Within r2SCAN+D4+SOC, UB2 (P6/mmm) is found to have a N(E) within ~0.2 eV of EF of 0.925 states/eV per atom and a Fermi velocity averaged over the Fermi surface of 2.377 10⁵ m/s.
the Rh2Pt5 (100) surface (C2/m, #12) (8.6 Å thin film) was studied in r2SCAN, where its N(E) within ~0.2 eV of EF equals 1.708 states/eV per atom.